Crystal  Symmetry  Theory  Net magnetic moment [μB per atom]
Ba$_2$LaNbO$_6$  #87  hybrid DFT (HSE06)  0.0
In$_3$PbSc$_4$  #229  DFT (r2SCAN)  0.0
Sr2RhTaO6  I4/m  DFT (r2SCAN)  0.0
I$_6$LaV  #146  r2SCAN+rVV10  0.2